With r2SCAN, we obtain for the recoil ejection of Br from the surface of initially clean Al(110) with 2.2 Br atoms added per nm² (kick along the outward normal to the Br atom, which has 1 Br-Al bond to the surface and is outermost, 0.90 nm² cell at 0 K) a length of the Br-Al bond anchoring it to the surface prior to recoil of 2.31 angstrom, a Bader charge on the kicked Br atom before the kick of -0.78 e and an average QTAIM charge of the Al atoms directly bonded to it before the impulse of 0.67 e.